Computed values

When the (11-1) surface of Mg17GaAl11 (Cm) (ending in half a plane of Mg over 2 Al, Mg, 2 Mg, Mg and GaAl2) is calculated with r2SCAN, the work function Φ is 3.80 eV.
When the (100) facet of Fe4Si2Zr (Pnnm) (top layer Zr, then Fe) is calculated with r2SCAN, the work function Φ is 3.38 eV.